Computed values

Q: What does LMBJ give for Al6AsP3Sb2 (P1)?
A: The harmonic average of the effective mass of holes over crystal directions is 0.440 m_0.

Q: What does LDA give for ordered In0.5Al0.5As0.5Sb0.5 (#17)?
A: The lowest Γ-point phonon frequency excluding acoustic modes (imaginary reported as negative) is 43.55 1/cm.

Q: What does GGA-PBEsol give for InFeF6 (P-1) (-1.5% uniaxial strain along [11-20])?
A: The atomic volume is 14.0 Å³/atom.

Q: What does r²SCAN give for Cs2HgGeSe4 (I-42m) (-2.4% uniaxial strain along [110])?
A: The lattice parameter a is 8.600 angstrom, the c-axis lattice parameter is 7.138 angstrom, the ρ_calc is 5.383 g cm⁻³, the avg. NN distance rNN is 2.728 angstrom, the min. Hg–1NN distance is 2.737 angstrom and the maximum distance from Hg to its first-shell neighbors is 2.740 angstrom.

Q: What does LDA give for the potassium lithium antimonide KLi2Sb (#38)?
A: The formation enthalpy is -0.56 eV/atom.

Q: What does CHGNet 0.3.0+D3(BJ) (machine-learned potential) give for CoO2Se2Sr2Zn (#156) (remark: not the ground state)?
A: The lowest Γ-point phonon frequency excluding acoustic modes (imaginary reported as negative) is 52.09 1/cm.

Task: estimate the SOGGA result for Na2PRbS4 (#121).
Answer: static k value 7.4

Task: estimate the LC-ωPBE result for ClLuO4Sb2 (#123) ((100) biaxial strain, ε = +2.4%).
Answer: computed band-gap energy 6.41 eV

Task: estimate the r²SCAN result for the barium magnesium oxide Ba3MgO4 (#221).
Answer: electron effective mass m* 0.29 m_0

Q: What does r²SCAN give for the Ba-Mg-Ag-In compound BaMg2AgIn (#107)?
A: The formation enthalpy is -0.29 eV/atom.

Q: What does GGA-PBEsol give for In3TeIS (P3m1) (on the lattice of In3TeSeS)?
A: The avg. NN distance rNN is 2.861 angstrom and the mean distance between the iodine site and the 6 closest atoms is 3.119 angstrom.

Task: estimate the HSE06+D3(BJ) result for ordered AlGaTe0.5S0.5Se2 (#6).
Answer: formation enthalpy -0.78 eV/atom

Task: estimate the r²SCAN result for the Ir-In-Al compound Ir2In2Al (#12).
Answer: atomic volume 17.8 Å³/atom

Q: What does GGA-PBEsol give for the cadmium mercury magnesium sulfide CdHgMg5S7 (#160)?
A: The harmonic average of the effective mass of holes over crystal directions is 0.458 m_0, the isotropic shear modulus μ (Hill approximation) is 17.44 GPa, the E_VRH is 47.58 GPa, the elastic stiffness coefficient c11 is 88.32 GPa and the elastic stiffness coefficient c12 is 47.08 GPa.

Q: What does r²SCAN give for Ba2HSb (#129)?
A: The formation enthalpy is -1.10 eV/atom.

Q: What does Stillinger-Weber (force field) give for ordered Hg0.4Zn0.6S0.8Se0.2 (#160)?
A: The lowest Γ-point phonon frequency excluding acoustic modes (imaginary reported as negative) is 37.38 1/cm.

Task: estimate the SevenNet-l3i5 (machine-learned potential) result for ordered Mg0.5Cd0.5O (#166).
Answer: atomic volume 11.6 Å³/atom

Q: What does MACE-MPA-0 (machine-learned potential) give for ordered Ga0.75Al0.25P0.5Sb0.5 (#156)?
A: The atomic volume is 25.1 Å³/atom.

Task: estimate the CHGNet 0.3.0 (machine-learned potential) result for CSbSc2 (#194).
Answer: atomic volume 18.5 Å³/atom

Q: What does MACE-MPA-0 (machine-learned potential) give for AlSb3Nb4O16 (P1) (remark: without LO-TO splitting)?
A: The top zone-centre optical mode is 872 1/cm.

Task: estimate the PET-OMAD-S (machine-learned potential) result for the Ba-Na-Cd-In compound Ba6NaCd2In3 (#71).
Answer: lowest Γ-point phonon frequency excluding acoustic modes (imaginary reported as negative) 10.55 1/cm

Q: What does Hartree-Fock give for BaCrO6SrTa (#216) (remark: not the ground state)?
A: The magnetic moment is 0.30 μB per atom.

Q: What does SevenNet-l3i5+D3(BJ) (machine-learned potential) give for Sr2ScO3Cl (P4/nmm) (-3% uniaxial strain along [110])?
A: The atomic volume is 16.5 Å³/atom.

Task: estimate the GGA-PBEsol result for AgSSeY (#35).
Answer: computed smallest valence-to-conduction band gap at the same k-point 0.930 eV